formula; symmetry; theory; result
Sb2O2Se; I4/mmm, tetragonal; SevenNet-0 (machine-learned potential); "elastic stiffness coefficient c44 10.54 GPa; Poisson's ratio (Voigt–Reuss–Hill average) 0.360"
Ni2AuPb; Fm-3m, cubic; DFT (LDA); "elastic stiffness coefficient c44 61.79 GPa; Poisson's ratio (Voigt–Reuss–Hill average) 0.409"
BeHgS2; P-4m2; PET-MAD-S 1.6+D3(BJ) (machine-learned potential); "elastic stiffness coefficient c44 39.58 GPa; Poisson's ratio (Voigt–Reuss–Hill average) 0.317; aggregate compressional wave velocity VP 4.539 km/s; transverse wave speed cT in a polycrystalline solid 2.349 km/s; Debye temperature from elastic constants 292.4 K"
BaMg4Ga2Pb; P4/mmm, tetragonal; PET-OMAD-S (machine-learned potential); "elastic stiffness coefficient c44 31.82 GPa; Poisson's ratio (Voigt–Reuss–Hill average) 0.228; aggregate compressional wave velocity VP 3.905 km/s; transverse wave speed cT in a polycrystalline solid 2.317 km/s; Debye temperature from elastic constants 259.0 K"